Calculated properties

1. hafnium zirconate (No. 7), tungsten–aluminum defect pair (WHf–AlHf), polar orthorhombic phase, Hf and Zr in alternate (001) planes, charge -1, spin 1, about C1 symmetry, nucleus: O with 1 W at 2.09 Å, 2 Zr at 2.14 to 2.29 Å and 1 Hf at 2.25 Å, 2.09 Å from the atom with the most spin: DD-PBE0 on HSE06 geometries ¹⁷O isotropic hyperfine coupling constant 1.29 MHz, electron–nuclear dipolar coupling constant T for ¹⁷O (A∥ = A_iso + 2T) 1.98 MHz, integrated spin magnetization in the atom's Voronoi volume 0.066 electrons
2. a free-standing (-111) film of 6 cation layers cut from monoclinic (P21/c) Hf0.5Zr0.5O2, Hf and Zr in alternate planes, bare, doped with 1 Ca for Hf and 1 O vacancy per 44 Å² cell, dopants in the middle layers: r2SCAN+rVV10 (remark: not checked against measurements) average bond-vector distortion on doping, cation layer 1 from the surface, two-face average 0.07 angstrom, average bond-vector distortion on doping, cation layer 2 from the surface, two-face average 0.10 angstrom, average bond-vector distortion on doping, cation layer 3 from the surface, two-face average 0.27 angstrom
3. cleavage of the Si–Si bond in the Si cluster model Si(SiH₃)(OH)₂-SiH₃ by aqueous OH⁻, explicit solvation by 2 further H2O, 1 mol dm⁻³ etchant, by an associative mechanism: DLPNO-CCSD(T)/CBS//B3LYP-D4 plus ωB97M-V/SMD solvation (remark: this method missed its lab check) Gibbs free energy of the reactant complex relative to the separated reactants at 25 °C -26.1 kJ mol⁻¹, free energy of the Si–O bond-forming transition state TS1 relative to the isolated reactants at 25 °C 26.5 kJ mol⁻¹, ΔG(INT1, adduct) at 25 °C relative to separated reactants 3.2 kJ mol⁻¹, free energy of the second transition state (Si–Si bond breaking) with respect to the isolated reactants at 25 °C 8.2 kJ mol⁻¹, G_rel of intermediate 2 after bond scission and attachment of a new group to the center (25 °C, reference: separated reactants) -25.2 kJ mol⁻¹, TS3 free energy referenced to the free reactants (H transfer, 25 °C) -23.2 kJ mol⁻¹
4. (111) face of TiN with NH filling all positions of the missing next nitrogen layer, F atom (in F4S, which has no bond to the surface; bonded to S; accepting an H bond from N; one of 2 alike) of reacted SF6 (split into F4S (with no bond to the surface) and 2 × F (on Ti)), adsorbate coverage of 1.08 per nm²: r2SCAN+rVV10 (remark: an idealized termination; other products may be lower) r(F-S) 1.78 angstrom, H-bond distance as acceptor, measured to the H on the donor N 1.97 angstrom, perpendicular height above the outermost heavy atom of the adsorbate-free substrate 2.7 angstrom
5. Ru(Me-amd)2(CO)2 adsorbed on Ru(10-15) precovered with 5.9 NH per nm², 1.69 nm² cell, Me-amd: N,N'-dimethylacetamidinate: rev-vdW-DF2 (remark: this method missed its lab check on clean surfaces; the layer rearranges into a higher form than its reference, and a lower one may exist; an adsorbed state may be short-lived; the search may have missed a lower arrangement of the layer) adsorption energy difference from the bare surface (positive if weaker) 2.78 eV
6. GaMe3 adsorbed on bare rutile GeO2(110), coverage 0.93 per nm², reacted: split into GaC2H6 (on O) and CH3 (on Ge), 1 Ga-C bond opened: rev-vdW-DF2//r2SCAN+rVV10 (remark: not checked against measurements; depends on the slab's thickness; other products may be lower) energy of reactive adsorption from the gas phase, negative for exothermic adsorption -2.54 eV
7. cubic Mg₃CdTe₄ (No. 215), calcium atom occupying a magnesium lattice site (CaMg), ordered alloy, elemental reference states for all atomic chemical potentials: rev-vdW-DF2 with HSE06 band edges (remark: not checked against measurements) defect formation energy E^f for a mid-gap Fermi level -0.74 eV, stable charge state q at midgap EF 0.00 e
8. GaN(0001) with OH on three of every four top Ga atoms and H₂O on the fourth, with adsorbed WCl₅, undissociated, 0.95 molecules/nm²: RPBE-D3//r2SCAN+rVV10 (remark: not checked against measurements; the slab has an unscreened polarization field; the surface is metastable, as it has a lower form; at best metastable, as a reacted form is lower in r2SCAN+rVV10; a bond of the surface opens) adsorbate binding energy Eb (more negative = stronger binding) -1.59 eV
9. bare (110)-oriented tantalum surface, C atom (bonded to 2 H, O and C) of intact adsorbed EtOH, adsorbate coverage of 0.81 per nm²: PBEsol ΔSCF on r2SCAN+rVV10 geometries (remark: not checked against measurements; at best metastable, as a reacted form is lower) core-level C 1s binding-energy shift (relative to C bonded to 2 H, O and C in gaseous EtOH, after adding the adsorbate-free surface's work function) -0.99 eV
10. diamond-cubic Ge (Fd-3m), C on Ge's site next to a vacancy of Ge, at the measured lattice, charge -3, spin 1/2, about Cs symmetry, nucleus: Ge with 4 Ge at 2.45 Å, 6.43 Å from the atom with the most spin, mean of 3 alike: DD-PBE0 on HSE06 geometries (remark: the isotropic part lacks core polarization) ⁷³Ge isotropic HF parameter a -1.27 MHz, anisotropic ⁷³Ge hyperfine coupling constant b (A∥ = a + 2b) -0.69 MHz
11. polar orthorhombic (Pca21) ZrO2 with Ge on 3.12% of the cation sites and Ce on 3.12% of the cation sites, stress-free, one quasi-random Zr30GeCeO64 cell: DFT-HSE06 (remark: not checked against measurements) calculated E_gap (counting any defect levels) 4.1 eV
12. near-interface C dangling bond (three C–Si back bonds) in Al₂O₃/4H-SiC(0001) after F addition, 1.0 Å inside 4H-SiC from interface 2, Al₂O₃/4H-SiC on the (0001̄) C face: HISS (remark: one site in one model; a metastable level in HSE06; a lower structure may be missing; the passivant doesn't stay bonded at the defect; the defect moves or rebonds away from this site; involves a charge that breaks a bond of the interface's own; the carrier is trapped on other atoms nearby; its depth differs with its charge; the same calculation in HSE06 missed its lab check) (-1/-2) charge transition level above the VBM of 4H-SiC 1.61 eV
13. reaction Ge(OH)₃-OH + F⁻ (Ge–O cleavage, aq), explicit solvation by 3 further H2O, 1 mol dm⁻³ etchant, by an associative mechanism: ωB97M-V/C-PCM//B3LYP-D4 (remark: this method missed its lab check) free energy of the Ge–F bond-forming transition state TS1 relative to the isolated reactants at 25 °C 13.3 kJ mol⁻¹, Gibbs free energy of the intermediate (adduct) relative to the separated reactants at 25 °C -4.9 kJ mol⁻¹, G_rel of the second TS (Ge–O bond rupture with 2 H transfers, 25 °C, isolated reactants = 0) 53.1 kJ mol⁻¹, free energy of the product complex with respect to the isolated reactants at 25 °C 31.2 kJ mol⁻¹
14. bulk Ga2O3 (C2/m), etch reaction 1/2 Ga2O3(s) + 3 HCl(g) + 2 THF(g) → GaCl3(THF)2(g) + 1.5 H2O(g): ωB97M-V//r2SCAN+rVV10 (remark: only r2SCAN+rVV10 has a lab check's verdict) overall reaction energy per atom removed -1.78 eV
15. reaction Al(C2H5)(Cp)* → Al(Cp)* + C2H5* on Al-terminated Ni2Al3(10-11): harmonic transition-state theory on optB88-vdW//rev-vdW-DF2 (remark: the same calculation in rev-vdW-DF2 missed its lab check on barriers; the barrier may be far too high, as the path may not begin at the reactant's lowest pose) log10(k_rev/s⁻¹) at 300 °C, per site at unit coverages 4.7
16. reaction of adsorbed Cp with adsorbed atomic O to form adsorbed cyclo[CCHCHCHCH] and adsorbed OH on Rh(100): rev-vdW-DF2 (remark: this method missed its lab check) transition-state energy relative to the separately adsorbed reactants 1.25 eV